With r²SCAN+rVV10, we obtain for CrTe2I (C2/m) an EFG Vzz (Cr) of -1.21 ×10²¹ V/m², an asymmetry parameter of the electric field gradient at Cr of 0.10, an unsigned quadrupole coupling constant (QCC) of Cr of 4.39 MHz, a highest zero-field quadrupole resonance frequency of the Cr nuclei of 2.20 MHz, an EFG Vzz (I) of -15.6 ×10²¹ V/m² and an asymmetry parameter of the electric field gradient at I of 0.12.